Relaxed structures from a DFT study of O on C's site at the C core of the Frank partial of vacancy type in SiC (P63mc)

They can include metastable forms and reference structures, such as a clean host or a free molecule. Learned potentials proposed many of the starting structures, and made any amorphous part.

The defect in the dipole's cell (C359OSi360, charge +1, net moment 1 μB), relaxed in r2SCAN:
720
Lattice="15.9459 -19.0004 0.0069 16.0182 19.0004 0.1043 0 0 12.3107" pbc="T T T"
C 15.932 -9.074 0.033
Si 19.471 -8.437 0.05
C 14.189 -6.484 0.049
C 21.25 -9 0.053
C 19.477 -6.549 0.071
Si 15.978 -5.93 0.066
Si 21.232 -5.867 0.074
C 16.024 -4.058 0.099
C 21.25 -4.001 0.093
C 10.68 -3.673 0.057
Si 17.791 -3.438 0.106
Si 12.532 -3.324 0.093
C 17.87 -1.565 0.143
Si 16.132 -0.933 0.15
Si 21.358 -0.915 0.148
C 8.999 2.908 0.106
C 14.297 3.413 0.146
C 19.496 3.421 0.15
Si 10.744 3.766 0.137
Si 21.252 3.989 0.144
Si 16.038 4.058 0.142
C 10.696 5.618 0.104
Si 7.122 5.75 0.06
C 21.278 5.85 0.107
C 16.013 5.93 0.117
Si 12.465 6.384 0.109
Si 17.774 6.569 0.112
C 7.128 7.655 0.061
C 12.47 8.259 0.091
C 17.768 8.46 0.092
Si 10.661 8.687 0.082
Si 15.991 9.077 0.09
C 10.661 10.566 0.064
C 12.658 -1.496 0.16
Si 10.941 -0.853 0.195
C 11.01 0.928 0.248
C 16.127 0.931 0.18
Si 14.394 1.555 0.186
Si 19.543 1.55 0.214
C 21.278 0.915 0.299
Si 9.186 1.067 0.26
C 25.261 0.459 1.349
C 7.966 -3.328 1.447
C 4.404 -0.389 1.429
Si 6.189 0.155 1.365
Si 0.785 0.319 1.442
C 16.786 -16.758 1.482
C 18.622 -14.208 1.528
C 13.235 -14.038 1.507
Si 15.033 -13.49 1.52
Si 20.409 -13.527 1.549
C 15.041 -11.57 1.547
C 9.731 -11.096 1.523
Si 13.285 -10.821 1.541
C 7.941 -8.387 1.509
Si 11.509 -8.141 1.54
C 6.149 -5.691 1.493
Si 7.952 -5.246 1.484
C 2.595 -2.923 1.468
Si 4.403 -2.346 1.46
Si 24.227 -1.103 1.539
C 30.891 -0.309 1.549
Si 27.187 0.531 1.485
C 6.337 2.23 1.486
Si 2.667 2.869 1.481
C 20.403 -11.596 1.575
Si 18.607 -11 1.565
C 18.596 -9.1 1.583
C 13.261 -8.925 1.557
C 23.922 -8.747 1.6
Si 16.827 -8.458 1.578
Si 22.115 -8.307 1.596
C 16.84 -6.568 1.602
C 22.114 -6.439 1.61
C 11.509 -6.252 1.554
Si 18.607 -5.939 1.612
Si 13.333 -5.827 1.587
Si 23.862 -5.711 1.601
C 18.643 -4.065 1.638
C 13.385 -3.974 1.627
C 23.841 -3.891 1.598
Si 15.175 -3.416 1.64
Si 20.394 -3.406 1.639
Si 9.793 -3.009 1.609
Si 25.494 -2.977 1.594
C 29.105 -2.934 1.572
C 27.368 2.521 1.568
Si 29.189 3.026 1.583
Si 8.038 3.309 1.619
Si 23.881 3.8 1.579
C 8.027 5.218 1.613
C 23.935 5.647 1.592
Si 25.756 6.004 1.606
Si 9.779 6.105 1.635
Si 20.417 6.505 1.644
C 9.796 7.985 1.622
Si 7.981 8.377 1.602
C 15.123 8.423 1.632
C 20.417 8.387 1.625
Si 23.994 8.721 1.614
Si 13.33 8.945 1.627
Si 18.653 9.07 1.628
C 13.317 10.843 1.608
C 18.634 10.966 1.614
Si 11.508 11.301 1.601
Si 22.194 11.401 1.613
Si 16.85 11.626 1.609
C 11.492 13.215 1.591
C 16.826 13.546 1.592
Si 13.212 14.088 1.584
Si 18.617 14.154 1.59
Si 14.964 16.752 1.564
C 15.263 -1.55 1.682
C 20.49 -1.545 1.679
Si 13.536 -0.91 1.698
Si 18.732 -0.938 1.686
C 13.554 0.931 1.727
C 18.698 0.927 1.742
Si 16.963 1.563 1.717
C 11.682 3.327 1.685
C 16.9 3.439 1.684
C 22.096 3.359 1.687
Si 13.417 3.995 1.68
Si 18.646 4.055 1.684
C 13.375 5.844 1.653
C 18.643 5.93 1.655
Si 15.13 6.538 1.652
C 9.897 -1.172 1.784
Si 11.815 1.513 1.763
Si 22.171 1.513 1.877
C 8.717 -0.099 2.018
C 7.261 -0.586 2.638
Si 24.482 1.275 2.834
Si 7.152 -2.533 2.95
C 14.043 -16.693 3.015
Si 15.875 -16.101 3.027
Si 8.844 -7.855 3.049
C 8.825 -5.953 3.032
Si 5.296 -4.967 3.027
C 5.323 -3.021 2.998
C 1.692 -0.334 2.989
C 28.059 -0.27 3.048
Si 3.514 0.296 2.973
C 3.578 2.227 3.022
Si 5.393 2.895 3.037
C 15.916 -14.176 3.056
Si 17.714 -13.56 3.07
Si 12.384 -13.297 3.051
C 17.717 -11.641 3.098
C 12.384 -11.382 3.075
Si 15.942 -10.971 3.091
Si 21.263 -10.887 3.122
Si 10.638 -10.568 3.065
C 15.932 -9.074 3.11
C 21.249 -9 3.13
C 10.598 -8.673 3.074
Si 14.175 -8.364 3.102
Si 19.47 -8.437 3.127
Si 24.796 -8.039 3.14
C 14.189 -6.484 3.124
C 19.477 -6.549 3.148
C 24.796 -6.169 3.139
Si 15.978 -5.93 3.142
Si 10.654 -5.572 3.097
Si 26.517 -5.267 3.136
C 10.695 -3.702 3.14
Si 22.989 -3.317 3.136
C 26.49 -3.337 3.13
Si 28.154 -2.334 3.106
C 23.155 -1.421 3.11
Si 29.959 0.354 3.085
C 24.701 3.093 3.097
Si 26.546 3.325 3.117
C 5.386 4.858 3.081
C 26.604 5.248 3.141
Si 7.116 5.748 3.138
Si 23.077 6.328 3.142
C 7.126 7.653 3.139
C 10.661 10.565 3.142
Si 14.17 11.552 3.144
Si 19.53 11.576 3.149
C 14.14 13.492 3.128
C 19.515 13.496 3.132
Si 15.917 14.182 3.127
C 15.889 16.111 3.11
Si 17.705 16.74 3.108
Si 21.232 -5.867 3.151
C 16.024 -4.058 3.174
C 21.25 -4.001 3.17
Si 17.791 -3.438 3.181
Si 12.541 -3.334 3.171
C 17.869 -1.565 3.218
C 12.676 -1.507 3.243
Si 16.13 -0.934 3.222
Si 21.359 -0.915 3.224
C 8.989 2.879 3.183
C 14.298 3.412 3.221
C 19.497 3.421 3.227
Si 10.742 3.762 3.211
Si 21.253 3.989 3.221
Si 16.039 4.058 3.218
C 10.691 5.613 3.182
C 21.279 5.85 3.184
C 16.013 5.93 3.194
Si 12.463 6.382 3.186
Si 17.774 6.569 3.191
C 23.077 8.203 3.151
C 12.468 8.257 3.169
C 17.768 8.46 3.171
Si 10.66 8.686 3.159
Si 21.319 8.949 3.162
Si 15.991 9.077 3.168
C 21.298 10.839 3.153
C 15.97 10.978 3.151
Si 10.97 -0.867 3.29
C 11.032 0.919 3.331
C 16.124 0.931 3.251
Si 14.39 1.554 3.255
Si 19.545 1.55 3.29
C 21.28 0.915 3.376
Si 9.226 1.055 3.415
Si 6.33 0.244 4.334
C 25.26 0.46 4.427
C 7.99 -3.334 4.507
C 2.617 -2.907 4.541
Si 4.441 -2.316 4.526
C 4.484 -0.363 4.465
Si 0.775 0.32 4.532
C 16.782 -16.757 4.565
C 18.619 -14.205 4.608
C 13.236 -14.038 4.586
Si 15.034 -13.49 4.6
Si 20.406 -13.524 4.63
C 15.043 -11.571 4.626
C 9.732 -11.096 4.601
Si 18.607 -11 4.643
Si 13.286 -10.822 4.619
C 13.263 -8.928 4.635
C 7.942 -8.388 4.587
Si 11.512 -8.146 4.62
C 11.514 -6.261 4.635
C 6.157 -5.684 4.568
Si 7.962 -5.24 4.556
Si 24.227 -1.103 4.617
C 30.887 -0.308 4.633
Si 27.187 0.531 4.564
C 6.351 2.281 4.567
C 27.368 2.521 4.647
Si 2.66 2.876 4.568
Si 14.963 16.752 4.646
C 20.402 -11.595 4.653
C 18.595 -9.1 4.66
C 23.922 -8.746 4.677
Si 16.827 -8.458 4.656
Si 22.114 -8.307 4.674
C 16.838 -6.568 4.679
C 22.113 -6.439 4.688
Si 18.606 -5.938 4.689
Si 13.336 -5.831 4.666
Si 23.861 -5.711 4.678
C 18.642 -4.065 4.715
C 13.391 -3.98 4.705
C 23.84 -3.891 4.676
Si 15.18 -3.418 4.718
Si 20.394 -3.406 4.717
Si 9.808 -3.023 4.689
Si 25.494 -2.977 4.672
C 29.104 -2.934 4.651
Si 29.19 3.026 4.663
Si 8.037 3.319 4.699
Si 23.881 3.8 4.657
C 8.03 5.222 4.689
C 23.935 5.648 4.67
C 13.376 5.845 4.729
C 18.644 5.93 4.733
Si 25.756 6.004 4.684
Si 9.779 6.107 4.713
Si 15.131 6.539 4.729
Si 20.418 6.505 4.722
C 9.796 7.986 4.699
Si 7.981 8.378 4.679
C 15.123 8.423 4.71
C 20.417 8.387 4.704
Si 23.994 8.721 4.692
Si 13.33 8.945 4.705
Si 18.654 9.073 4.706
C 13.317 10.843 4.686
C 18.637 10.971 4.691
Si 11.508 11.301 4.679
Si 22.197 11.406 4.689
Si 16.853 11.63 4.686
C 11.491 13.215 4.669
C 16.834 13.552 4.668
Si 13.211 14.088 4.663
Si 18.628 14.166 4.667
C 15.276 -1.553 4.759
C 20.49 -1.545 4.756
Si 13.554 -0.912 4.776
Si 18.732 -0.938 4.761
C 13.569 0.93 4.803
C 18.7 0.926 4.816
Si 11.835 1.517 4.841
Si 16.967 1.562 4.789
C 11.685 3.328 4.756
C 16.901 3.438 4.759
C 22.096 3.359 4.765
Si 13.42 3.997 4.754
Si 18.647 4.054 4.761
C 9.925 -1.182 4.863
Si 22.17 1.513 4.955
C 8.756 -0.127 5.124
C 7.316 -0.585 5.668
Si 24.481 1.275 5.912
Si 7.173 -2.53 5.999
Si 3.565 0.304 6.036
C 14.044 -16.692 6.095
Si 15.877 -16.1 6.11
C 15.917 -14.175 6.136
Si 12.384 -13.297 6.129
Si 10.638 -10.568 6.143
Si 8.845 -7.853 6.126
C 8.83 -5.953 6.109
Si 5.305 -4.957 6.1
C 5.341 -3.009 6.067
C 1.722 -0.328 6.059
C 28.06 -0.269 6.127
C 3.593 2.233 6.098
Si 5.405 2.91 6.118
Si 17.716 -13.56 6.152
C 17.718 -11.641 6.177
C 12.384 -11.382 6.153
Si 15.942 -10.971 6.17
Si 21.262 -10.887 6.201
C 15.932 -9.074 6.189
C 21.248 -8.999 6.208
C 10.599 -8.674 6.154
Si 14.175 -8.365 6.181
Si 19.469 -8.437 6.205
Si 24.796 -8.038 6.218
C 14.189 -6.485 6.205
C 19.476 -6.548 6.226
C 24.796 -6.169 6.217
Si 15.978 -5.93 6.221
Si 21.232 -5.867 6.229
Si 10.658 -5.574 6.176
Si 26.517 -5.267 6.214
C 21.249 -4.001 6.248
C 10.707 -3.706 6.22
Si 12.549 -3.336 6.249
Si 22.988 -3.317 6.214
C 26.49 -3.337 6.208
Si 28.154 -2.333 6.185
C 23.154 -1.421 6.188
Si 29.96 0.355 6.167
C 24.7 3.093 6.175
Si 26.546 3.325 6.195
C 5.388 4.867 6.162
C 26.603 5.249 6.219
Si 7.117 5.757 6.214
Si 23.077 6.329 6.221
C 7.126 7.658 6.214
C 23.078 8.205 6.23
C 12.469 8.259 6.247
C 17.769 8.462 6.248
Si 10.66 8.688 6.236
Si 21.32 8.952 6.239
Si 15.992 9.079 6.245
C 10.661 10.566 6.219
C 21.3 10.843 6.23
C 15.972 10.981 6.228
Si 14.172 11.554 6.221
Si 19.534 11.581 6.226
C 14.143 13.495 6.204
C 19.523 13.503 6.208
Si 15.923 14.187 6.204
C 15.899 16.116 6.186
Si 17.721 16.747 6.183
C 16.025 -4.059 6.253
Si 17.792 -3.439 6.26
C 17.875 -1.566 6.296
C 12.697 -1.509 6.317
Si 16.139 -0.935 6.3
Si 21.358 -0.915 6.302
C 16.138 0.929 6.325
Si 14.41 1.555 6.327
C 8.999 2.877 6.256
C 14.304 3.414 6.295
C 19.496 3.42 6.305
Si 10.75 3.764 6.285
Si 21.252 3.989 6.299
Si 16.042 4.059 6.294
C 10.694 5.615 6.257
C 21.279 5.85 6.262
C 16.015 5.931 6.271
Si 12.465 6.384 6.263
Si 17.775 6.571 6.268
Si 11 -0.863 6.364
C 11.055 0.925 6.401
Si 19.542 1.55 6.368
C 21.278 0.915 6.454
Si 9.246 1.052 6.517
Si 6.346 0.255 7.42
C 4.514 -0.36 7.539
C 25.259 0.46 7.505
C 16.794 -16.756 7.644
C 6.161 -5.677 7.644
Si 7.965 -5.232 7.63
C 8.002 -3.329 7.579
C 2.628 -2.903 7.616
Si 4.455 -2.311 7.597
Si 0.803 0.321 7.611
Si 27.186 0.531 7.641
C 6.369 2.284 7.643
C 18.625 -14.209 7.689
C 13.235 -14.037 7.664
Si 15.033 -13.489 7.678
Si 20.413 -13.529 7.715
C 15.042 -11.57 7.704
C 20.404 -11.596 7.734
C 9.731 -11.095 7.679
Si 18.608 -11.001 7.722
Si 13.285 -10.821 7.697
C 18.596 -9.1 7.739
C 13.262 -8.926 7.714
Si 16.827 -8.458 7.734
C 7.944 -8.382 7.667
Si 11.51 -8.143 7.7
C 11.51 -6.257 7.72
Si 13.334 -5.83 7.747
Si 25.494 -2.977 7.749
C 29.108 -2.932 7.728
Si 24.226 -1.103 7.695
C 30.901 -0.306 7.71
C 27.367 2.521 7.725
Si 2.678 2.869 7.651
Si 29.189 3.026 7.741
Si 23.88 3.8 7.734
C 23.935 5.648 7.748
C 11.493 13.216 7.746
C 16.838 13.555 7.745
Si 13.213 14.09 7.74
Si 18.634 14.171 7.743
Si 14.97 16.755 7.722
C 23.922 -8.745 7.755
Si 22.114 -8.306 7.752
C 16.839 -6.568 7.758
C 22.113 -6.439 7.765
Si 18.606 -5.938 7.768
Si 23.861 -5.711 7.756
C 18.642 -4.065 7.794
C 13.389 -3.979 7.789
C 23.84 -3.891 7.753
Si 15.18 -3.418 7.799
Si 20.394 -3.406 7.795
Si 9.819 -3.011 7.758
C 15.284 -1.554 7.837
C 20.49 -1.545 7.835
Si 18.732 -0.938 7.841
Si 8.05 3.338 7.768
C 11.699 3.337 7.827
C 16.899 3.438 7.839
C 22.095 3.359 7.843
Si 13.429 4.002 7.829
Si 18.646 4.054 7.839
C 8.032 5.234 7.76
C 13.381 5.85 7.806
C 18.644 5.93 7.81
Si 25.756 6.005 7.762
Si 9.783 6.111 7.789
Si 15.134 6.541 7.806
Si 20.417 6.506 7.799
C 9.798 7.989 7.776
Si 7.981 8.38 7.756
C 15.125 8.425 7.787
C 20.417 8.389 7.781
Si 23.995 8.724 7.771
Si 13.332 8.947 7.782
Si 18.655 9.075 7.783
C 13.318 10.844 7.763
C 18.639 10.974 7.767
Si 11.509 11.302 7.756
Si 22.198 11.411 7.766
Si 16.855 11.633 7.763
C 9.968 -1.174 7.919
Si 13.566 -0.911 7.853
C 13.601 0.93 7.869
C 18.699 0.926 7.897
Si 11.881 1.528 7.898
Si 16.964 1.562 7.871
Si 22.169 1.513 8.033
C 8.802 -0.102 8.164
C 7.384 -0.583 8.708
Si 24.481 1.275 8.99
C 5.346 -3.005 9.14
Si 7.173 -2.515 9.057
C 1.747 -0.329 9.141
Si 3.627 0.29 9.14
C 14.045 -16.692 9.171
Si 15.879 -16.1 9.184
C 15.917 -14.175 9.213
Si 17.717 -13.561 9.229
Si 12.383 -13.296 9.206
C 12.383 -11.381 9.231
Si 15.942 -10.971 9.248
Si 10.636 -10.566 9.222
C 10.595 -8.669 9.233
Si 8.841 -7.843 9.208
C 8.82 -5.931 9.197
Si 5.306 -4.952 9.174
C 28.061 -0.269 9.203
Si 29.963 0.356 9.241
C 3.616 2.224 9.184
Si 5.437 2.877 9.213
C 5.401 4.853 9.247
C 17.718 -11.641 9.254
Si 21.264 -10.886 9.279
C 15.932 -9.074 9.267
C 21.249 -8.999 9.286
Si 14.175 -8.364 9.259
Si 19.47 -8.437 9.283
Si 24.796 -8.039 9.295
C 14.189 -6.484 9.284
C 19.477 -6.548 9.304
C 24.796 -6.169 9.294
Si 15.978 -5.93 9.3
Si 21.232 -5.867 9.307
Si 10.651 -5.559 9.259
Si 26.518 -5.266 9.291
C 16.024 -4.058 9.333
C 21.249 -4.001 9.326
C 10.688 -3.687 9.308
Si 17.792 -3.439 9.339
Si 12.541 -3.329 9.331
Si 22.988 -3.317 9.291
C 26.49 -3.337 9.285
Si 28.156 -2.332 9.261
C 23.154 -1.421 9.266
C 9.025 2.925 9.316
C 24.7 3.093 9.252
Si 26.546 3.325 9.273
C 26.603 5.249 9.297
C 10.703 5.625 9.333
Si 7.122 5.756 9.294
C 21.278 5.85 9.34
C 16.014 5.931 9.349
Si 23.076 6.329 9.298
Si 12.47 6.388 9.341
Si 17.774 6.57 9.345
C 7.128 7.659 9.293
C 23.077 8.205 9.307
C 12.471 8.261 9.324
C 17.768 8.461 9.324
Si 10.662 8.689 9.314
Si 21.32 8.953 9.316
Si 15.992 9.079 9.322
C 10.662 10.567 9.296
C 21.301 10.844 9.306
C 15.971 10.981 9.304
Si 14.172 11.555 9.298
Si 19.534 11.582 9.303
C 14.144 13.495 9.281
C 19.524 13.504 9.286
Si 15.924 14.188 9.28
C 15.903 16.117 9.263
Si 17.73 16.749 9.26
C 17.872 -1.566 9.377
C 12.705 -1.506 9.394
Si 16.135 -0.935 9.383
Si 21.358 -0.915 9.381
Si 11.011 -0.847 9.423
C 11.127 0.939 9.44
C 16.13 0.93 9.412
Si 19.542 1.55 9.447
Si 14.399 1.555 9.416
C 14.299 3.413 9.378
C 19.495 3.42 9.383
Si 10.764 3.779 9.357
Si 21.252 3.989 9.377
Si 16.039 4.058 9.374
C 21.277 0.915 9.532
Si 9.348 1.13 9.507
C 4.584 -0.382 10.641
Si 6.786 0.206 10.6
C 25.26 0.46 10.582
C 16.792 -16.758 10.717
C 13.235 -14.037 10.741
C 7.941 -8.384 10.743
C 6.152 -5.677 10.724
Si 7.948 -5.211 10.723
C 7.948 -3.254 10.699
C 2.626 -2.91 10.695
Si 4.456 -2.307 10.676
Si 0.797 0.318 10.677
Si 27.187 0.531 10.718
C 6.433 2.275 10.748
Si 2.676 2.868 10.719
C 18.625 -14.209 10.763
Si 15.033 -13.489 10.754
Si 20.414 -13.529 10.787
C 15.041 -11.57 10.781
C 20.404 -11.596 10.809
C 9.731 -11.095 10.757
Si 18.609 -11.001 10.799
Si 13.285 -10.82 10.774
C 18.596 -9.1 10.816
C 13.261 -8.925 10.791
C 23.922 -8.746 10.833
Si 16.828 -8.458 10.812
Si 22.115 -8.306 10.829
Si 11.509 -8.14 10.777
C 16.84 -6.568 10.836
C 22.114 -6.439 10.843
C 11.509 -6.253 10.794
Si 18.607 -5.938 10.846
Si 13.333 -5.827 10.824
Si 23.862 -5.711 10.834
C 23.841 -3.891 10.831
Si 9.779 -2.956 10.835
Si 25.494 -2.977 10.827
C 29.107 -2.933 10.805
Si 24.227 -1.103 10.773
C 30.897 -0.307 10.782
C 27.368 2.521 10.802
Si 29.189 3.026 10.817
Si 23.88 3.8 10.812
C 8.043 5.239 10.84
C 23.935 5.647 10.825
Si 25.756 6.004 10.84
Si 7.983 8.378 10.835
Si 23.994 8.723 10.848
C 13.318 10.844 10.84
C 18.636 10.969 10.842
Si 11.509 11.302 10.834
Si 22.197 11.409 10.843
Si 16.853 11.63 10.84
C 11.492 13.216 10.823
C 16.834 13.552 10.822
Si 13.213 14.089 10.817
Si 18.629 14.166 10.82
Si 14.968 16.754 10.797
C 18.642 -4.065 10.872
C 13.386 -3.975 10.867
Si 15.177 -3.416 10.877
Si 20.394 -3.406 10.873
C 15.273 -1.552 10.921
C 20.489 -1.545 10.913
Si 13.55 -0.909 10.939
Si 18.732 -0.938 10.92
Si 8.07 3.344 10.851
C 11.684 3.331 10.917
C 16.899 3.438 10.918
C 22.095 3.359 10.92
Si 13.419 3.997 10.913
Si 18.646 4.054 10.917
C 13.377 5.846 10.885
C 18.643 5.93 10.888
Si 9.788 6.113 10.867
Si 15.131 6.539 10.884
Si 20.417 6.506 10.876
C 9.8 7.99 10.854
C 15.124 8.424 10.865
C 20.417 8.388 10.858
Si 13.331 8.947 10.86
Si 18.653 9.072 10.859
C 9.901 -1.1 10.954
C 8.791 0.141 11.001
C 13.574 0.932 10.968
C 18.698 0.927 10.976
Si 11.84 1.518 10.999
Si 16.963 1.562 10.952
Si 22.17 1.513 11.11
Si 24.481 1.275 12.067
C 14.044 -16.693 12.247
C 5.284 -3.067 12.24
Si 7.071 -2.602 12.246
C 1.721 -0.333 12.207
Si 3.58 0.285 12.168
C 3.602 2.222 12.247
Si 15.877 -16.101 12.258
C 15.916 -14.175 12.289
Si 17.716 -13.561 12.303
Si 12.383 -13.297 12.284
C 17.718 -11.641 12.331
C 12.383 -11.381 12.308
Si 15.942 -10.971 12.324
Si 10.637 -10.567 12.298
C 10.595 -8.671 12.308
Si 14.175 -8.364 12.336
Si 8.842 -7.848 12.281
C 8.82 -5.94 12.267
Si 10.647 -5.554 12.327
Si 5.276 -4.991 12.26
Si 28.155 -2.333 12.338
C 23.154 -1.421 12.343
O 6.778 -0.779 12.274
C 28.061 -0.27 12.28
Si 29.961 0.355 12.316
Si 5.421 2.887 12.265
C 24.7 3.093 12.329
Si 26.546 3.325 12.35
C 5.395 4.856 12.318
C 15.896 16.113 12.339
Si 17.717 16.742 12.331
Si 21.264 -10.887 12.355
Si 24.796 -8.039 12.373
C 24.796 -6.169 12.372
Si 26.517 -5.267 12.369
Si 22.989 -3.317 12.369
C 26.49 -3.337 12.363
C 26.603 5.249 12.374
Si 23.076 6.328 12.375
C 23.076 8.204 12.384
Si 21.319 8.95 12.393
C 21.297 10.842 12.383
C 15.97 10.979 12.382
Si 14.171 11.553 12.377
Si 19.524 11.569 12.381
C 14.141 13.493 12.359
C 19.502 13.482 12.366
Si 15.92 14.184 12.358
